Calculated properties

bixbyite Y2O3, Hf_{Y}–H_{i} pair, charge -1, spin 1/2, on the Y site with 6 O at a mean 2.28 Å, about C1 symmetry, nucleus: Y with 6 O at 2.23 to 2.45 Å, with the most spin
functional: DD-PBE0 on HSE06 geometries
∫(ρ↑ − ρ↓) dV over the atom's Voronoi cell: 0.168 electrons